Calculated properties

We ran r²SCAN on Ti3Pt4 (space group R-3) and found that its ⟨q_Bader⟩(Ti) is 1.63 e and its ⟨q_Bader⟩(Pt) is -1.22 e.
We ran r²SCAN on La2PtSi3 (space group Fmmm) and found that its product of resistivity and electron mean free path along the least favourable axis is 24.8 ×10⁻¹⁶ Ω m².
When Sr2Au4Ga3Si (space group P-4m2) is calculated with r²SCAN, the cell volume per atom is 21 Å³/atom.
We ran r²SCAN on NaLiPtF6 (space group P-31c) and found that its Li quadrupolar coupling magnitude is 0.036 MHz, its frequency of the uppermost Li NQR line is 0.018 MHz, its EFG tensor eigenvalue V_zz for F is 21.8 ×10²¹ V/m² and its η_Q(F) is 0.13.